{"formula": "AuTe2Cl", "sg": "Cmcm", "xc": "r²SCAN+rVV10", "field gradient Vzz (Te) [×10²¹ V/m²]": 35.4, "field gradient's asymmetry (Te)": 0.09, "field gradient Vzz (Cl) [×10²¹ V/m²]": -5.04, "field gradient's asymmetry (Cl)": 0.40, "quadrupole coupling size (Cl) [MHz]": 9.96, "highest NQR line (Cl) [MHz]": 5.11}
{"formula": "In2SnTe4 (indium tin telluride)", "sg": "I-4", "xc": "r²SCAN+rVV10", "field gradient Vzz (Sn) [×10²¹ V/m²]": 7.09, "field gradient's asymmetry (Sn)": 0.00, "field gradient Vzz (Te) [×10²¹ V/m²]": -20.9, "field gradient's asymmetry (Te)": 0.80}
{"formula": "Pd-In-Al compound Pd12In3Al", "sg": "P4/mmm", "xc": "r2SCAN meta-GGA", "field gradient Vzz (Al) [×10²¹ V/m²]": -0.21, "field gradient's asymmetry (Al)": 0.00, "quadrupole coupling size (Al) [MHz]": 0.731, "highest NQR line (Al) [MHz]": 0.219}
{"formula": "silver indium diselenide", "sg": "R3m", "xc": "r²SCAN+rVV10", "field gradient Vzz (Ag) [×10²¹ V/m²]": 10.4, "field gradient's asymmetry (Ag)": 0.00, "field gradient Vzz (In) [×10²¹ V/m²]": -10.7, "field gradient's asymmetry (In)": 0.00, "quadrupole coupling size (In) [MHz]": 200, "highest NQR line (In) [MHz]": 33.3}